{"compound": "SiO2 on Si(001) (model 3)", "system": "Si dangling bond (backed by three Si, a centre of the Pb family) near the interface, 0.9 Å into the Si from interface 1, total charge 0, reaction: Si-H + H2O → Si-OH + H2", "method": "HISS + transition-state theory with a kT/h prefactor", "remark": "one path at one site in one model; the reactants have a lower arrangement; not checked against measurements", "order of magnitude, log10(k/s⁻¹), of the forward rate with zero-point vibrational energy correction at 125 °C": -3.7, "order of magnitude, log10(k/s⁻¹), of the forward rate with zero-point vibrational energy correction at 400 °C": 3.3}